PbLi2GeSe3S in Cm, #8; DFT (PBEsol); atomic volume: 22.5 Å³ per atom